When glassy silicon aluminum strontium zirconium oxynitride (Si$_{0.31}$Al$_{0.23}$Sr$_{0.23}$Zr$_{0.23}$O$_{0.76}$N$_{0.597}$) is calculated with r2SCAN+rVV10 (remark: a learned potential made the glass), the phonon heat capacity C$_v$(100 K) in the harmonic approximation is 0.203 J/(g K), the phonon heat capacity C$_v$(150 K) in the harmonic approximation is 0.310 J/(g K), the phonon heat capacity C$_v$(200 K) in the harmonic approximation is 0.398 J/(g K), the phonon heat capacity C$_v$(250 K) in the harmonic approximation is 0.469 J/(g K), the phonon heat capacity C$_v$(300 K) in the harmonic approximation is 0.524 J/(g K) and the phonon heat capacity C$_v$(400 K) in the harmonic approximation is 0.602 J/(g K).
When amorphous Sb11Te59Se30 is calculated with r2SCAN+rVV10 (remark: a learned potential made the glass), the phonon heat capacity C$_v$(500 K) in the harmonic approximation is 0.220 J/(g K) and the phonon heat capacity C$_v$(600 K) in the harmonic approximation is 0.220 J/(g K).
When glassy Ge–Si–S (10 at.% Ge, 5 at.% Si and 85 at.% S) is calculated with r2SCAN+rVV10 (remark: a learned potential made the glass), the phonon heat capacity C$_v$(500 K) in the harmonic approximation is 0.656 J/(g K) and the phonon heat capacity C$_v$(600 K) in the harmonic approximation is 0.667 J/(g K).
We ran r2SCAN+rVV10 on glassy tin silicon oxide (Si/(Sn+Si) = 0.24) (remark: a learned potential made the glass) and found that its phonon heat capacity C$_v$(100 K) in the harmonic approximation is 0.168 J/(g K), its phonon heat capacity C$_v$(150 K) in the harmonic approximation is 0.253 J/(g K), its phonon heat capacity C$_v$(200 K) in the harmonic approximation is 0.321 J/(g K), its phonon heat capacity C$_v$(250 K) in the harmonic approximation is 0.373 J/(g K), its phonon heat capacity C$_v$(300 K) in the harmonic approximation is 0.414 J/(g K) and its phonon heat capacity C$_v$(400 K) in the harmonic approximation is 0.469 J/(g K).
When amorphous Pb29Zn17La10Te44 oxide is calculated with r2SCAN+rVV10 (remark: a learned potential made the glass), the phonon heat capacity C$_v$(500 K) in the harmonic approximation is 0.347 J/(g K) and the phonon heat capacity C$_v$(600 K) in the harmonic approximation is 0.355 J/(g K).
When glassy Ge–Si–Se (36 at.% Ge, 14 at.% Si and 50 at.% Se) is calculated with r2SCAN+rVV10 (remark: a learned potential made the glass), the phonon heat capacity C$_v$(500 K) in the harmonic approximation is 0.348 J/(g K) and the phonon heat capacity C$_v$(600 K) in the harmonic approximation is 0.351 J/(g K).
When glassy InSiGeO$_x$ (In:Si:Ge = 77:17:6) is calculated with r2SCAN+rVV10 (remark: a learned potential made the glass), the phonon heat capacity C$_v$(500 K) in the harmonic approximation is 0.467 J/(g K) and the phonon heat capacity C$_v$(600 K) in the harmonic approximation is 0.484 J/(g K).
When glassy Hf$_{0.67}$Al$_{0.27}$Zr$_{0.06}$O$_x$ is calculated with r2SCAN+rVV10 (remark: a learned potential made the glass), the phonon heat capacity C$_v$(500 K) in the harmonic approximation is 0.387 J/(g K) and the phonon heat capacity C$_v$(600 K) in the harmonic approximation is 0.402 J/(g K).
When glassy hafnium lanthanum scandium oxynitride (Hf$_{0.51}$La$_{0.29}$Sc$_{0.2}$O$_{0.702}$N$_{0.702}$) is calculated with r2SCAN+rVV10 (remark: a learned potential made the glass), the phonon heat capacity C$_v$(500 K) in the harmonic approximation is 0.337 J/(g K) and the phonon heat capacity C$_v$(600 K) in the harmonic approximation is 0.347 J/(g K).
When glassy silicon lanthanum oxynitride (Si$_{0.63}$La$_{0.37}$O$_{0.558}$N$_{0.838}$) is calculated with r2SCAN+rVV10 (remark: a learned potential made the glass), the phonon heat capacity C$_v$(500 K) in the harmonic approximation is 0.551 J/(g K) and the phonon heat capacity C$_v$(600 K) in the harmonic approximation is 0.581 J/(g K).
When a-Fe–B–C (79 at.% Fe, 15 at.% B and 6 at.% C) is calculated with r²SCAN (remark: a learned potential made the glass), the phonon heat capacity C$_v$(500 K) in the harmonic approximation is 0.506 J/(g K) and the phonon heat capacity C$_v$(600 K) in the harmonic approximation is 0.515 J/(g K).
When glassy Si–Se (33 at.% Si and 67 at.% Se) is calculated with r2SCAN+rVV10 (remark: a learned potential made the glass), the phonon heat capacity C$_v$(500 K) in the harmonic approximation is 0.383 J/(g K) and the phonon heat capacity C$_v$(600 K) in the harmonic approximation is 0.388 J/(g K).
We ran r2SCAN+rVV10 on glassy Al$_{0.54}$Y$_{0.24}$Si$_{0.17}$B$_{0.05}$O$_x$ (remark: a learned potential made the glass) and found that its phonon heat capacity C$_v$(100 K) in the harmonic approximation is 0.221 J/(g K), its phonon heat capacity C$_v$(150 K) in the harmonic approximation is 0.357 J/(g K), its phonon heat capacity C$_v$(200 K) in the harmonic approximation is 0.472 J/(g K), its phonon heat capacity C$_v$(250 K) in the harmonic approximation is 0.566 J/(g K), its phonon heat capacity C$_v$(300 K) in the harmonic approximation is 0.640 J/(g K) and its phonon heat capacity C$_v$(400 K) in the harmonic approximation is 0.744 J/(g K).
We ran r²SCAN on a-Fe–Nb–B (70 at.% Fe, 5 at.% Nb and 25 at.% B) (remark: a learned potential made the glass) and found that its phonon heat capacity C$_v$(100 K) in the harmonic approximation is 0.220 J/(g K), its phonon heat capacity C$_v$(150 K) in the harmonic approximation is 0.322 J/(g K), its phonon heat capacity C$_v$(200 K) in the harmonic approximation is 0.385 J/(g K), its phonon heat capacity C$_v$(250 K) in the harmonic approximation is 0.426 J/(g K), its phonon heat capacity C$_v$(300 K) in the harmonic approximation is 0.453 J/(g K) and its phonon heat capacity C$_v$(400 K) in the harmonic approximation is 0.486 J/(g K).
We ran r2SCAN+rVV10 on glassy InAlO$_x$ (In:Al = 61:39) (remark: a learned potential made the glass) and found that its phonon heat capacity C$_v$(100 K) in the harmonic approximation is 0.178 J/(g K), its phonon heat capacity C$_v$(150 K) in the harmonic approximation is 0.268 J/(g K), its phonon heat capacity C$_v$(200 K) in the harmonic approximation is 0.342 J/(g K), its phonon heat capacity C$_v$(250 K) in the harmonic approximation is 0.398 J/(g K), its phonon heat capacity C$_v$(300 K) in the harmonic approximation is 0.440 J/(g K) and its phonon heat capacity C$_v$(400 K) in the harmonic approximation is 0.494 J/(g K).
We ran r2SCAN+rVV10 on glassy Ge–Te–Se (16 at.% Ge, 63 at.% Te and 21 at.% Se) (remark: a learned potential made the glass) and found that its phonon heat capacity C$_v$(100 K) in the harmonic approximation is 0.180 J/(g K), its phonon heat capacity C$_v$(150 K) in the harmonic approximation is 0.203 J/(g K), its phonon heat capacity C$_v$(200 K) in the harmonic approximation is 0.214 J/(g K), its phonon heat capacity C$_v$(250 K) in the harmonic approximation is 0.219 J/(g K), its phonon heat capacity C$_v$(300 K) in the harmonic approximation is 0.222 J/(g K) and its phonon heat capacity C$_v$(400 K) in the harmonic approximation is 0.225 J/(g K).